Computed values

an isolated Au adatom on Ta(110) under 3% biaxial compressive strain was studied in RPBE (remark: not checked against measurements), where its hopping diffusion barrier in the easiest direction equals 0.344 eV. Within r²SCAN+rVV10, Cl_1 on Cu(110) (remark: this method missed its lab check on barriers) is found to have a hopping diffusion barrier in the easiest direction of 0.199 eV. a single Zn adatom on Ru(10-10) was studied in RPBE (remark: the same calculation in r2SCAN+rVV10 missed its lab check on barriers; the program warned about an electronic state; the slab's magnetism may be an artefact), where its hopping diffusion barrier in the easiest direction equals 0.232 eV.